Computed values

ωB97M(2) with measured sublimation enthalpies run on reaction Mo((CH3)3CN)2Cl2(g) + 1/2 CH3OH(g) → Mo(s) + 2 CH3C(CH3)NH(g) + C2H4(g) + 1/2 CO(g) + 2 HCl(g) (remark: the same calculation in ωB97M-V missed its lab check) finished: reaction enthalpy at 298 K = 3.11 eV